DFT results

intermetallic SrAuIn (space group Pnma, No. 62) was studied in DFT (r2SCAN), where its bare Drude plasma energy equals 3.34 eV, its minimum unscreened ħω_p over polarizations equals 2.75 eV, its energy of the lowest-lying plasmon equals 11.00 eV, its localised surface plasmon Q factor (−ε1/ε2) for 633 nm light equals 0.06, its solar energy absorption of an opaque layer equals 40 % and its visible light transmittance of a 10 nm film equals 25 %.
Within DFT (r2SCAN), intermetallic LiPd5Tl2 (space group I4/mmm, No. 139) is found to have a bare Drude plasma energy of 4.54 eV, a minimum unscreened ħω_p over polarizations of 4.20 eV, a localised surface plasmon Q factor (−ε1/ε2) for 633 nm light of 0.60, a solar energy absorption of an opaque layer of 35 %, a visible light transmittance of a 10 nm film of 25 % and a spectral width of the hyperbolic regime of 0.00 eV.
Within DFT (r2SCAN), BaSrZn2Si2 (barium strontium zinc silicide) (space group P-3m1, No. 164) is found to have a bare Drude plasma energy of 2.04 eV, a minimum unscreened ħω_p over polarizations of 1.03 eV, an energy of the lowest-lying plasmon of 11.25 eV, a solar energy absorption of an opaque layer of 58 %, a visible light transmittance of a 10 nm film of 34 % and a spectral width of the hyperbolic regime of 0.00 eV.
Within DFT (r2SCAN), Mn2RhN (manganese rhodium nitride) (space group R3m, No. 160) is found to have a bare Drude plasma energy of 3.82 eV, an energy of the lowest-lying plasmon of 23.17 eV, a localised surface plasmon Q factor (−ε1/ε2) for 633 nm light of 0.26, a solar energy absorption of an opaque layer of 37 %, a visible light transmittance of a 10 nm film of 25 % and a mean imaginary part of the interband dielectric function from 800 to 2500 nm of 55.
intermetallic ScRhAuZn (space group I-4m2, No. 119) was studied in DFT (r2SCAN), where its bare Drude plasma energy equals 5.10 eV, its minimum unscreened ħω_p over polarizations equals 3.40 eV, its energy of the lowest-lying plasmon equals 12.41 eV, its solar energy absorption of an opaque layer equals 41 %, its visible light transmittance of a 10 nm film equals 24 % and its spectral width of the hyperbolic regime equals 0.20 eV.
Within DFT (r2SCAN), LaCu4Sb3 (space group P4/mmm) is found to have a bare Drude plasma energy of 2.95 eV, a minimum unscreened ħω_p over polarizations of 2.86 eV, an energy of the lowest-lying plasmon of 13.76 eV, a solar energy absorption of an opaque layer of 45 %, a visible light transmittance of a 10 nm film of 20 % and a spectral width of the hyperbolic regime of 0.00 eV.
Ca2Pd3PtSb4 (calcium palladium platinum antimonide) (space group P-4m2, No. 115) was studied in DFT (r2SCAN), where its bare Drude plasma energy equals 4.16 eV, its minimum unscreened ħω_p over polarizations equals 3.42 eV, its energy of the lowest-lying plasmon equals 13.72 eV, its localised surface plasmon Q factor (−ε1/ε2) for 633 nm light equals 0.80, its solar energy absorption of an opaque layer equals 39 % and its visible light transmittance of a 10 nm film equals 53 %.
Within DFT (r2SCAN), intermetallic Sc5Mg2Rh2Pt (space group P4/mbm, No. 127) is found to have a bare Drude plasma energy of 2.65 eV, a minimum unscreened ħω_p over polarizations of 2.15 eV, an energy of the lowest-lying plasmon of 11.88 eV, a localised surface plasmon Q factor (−ε1/ε2) for 633 nm light of 0.37, a solar energy absorption of an opaque layer of 40 % and a visible light transmittance of a 10 nm film of 33 %.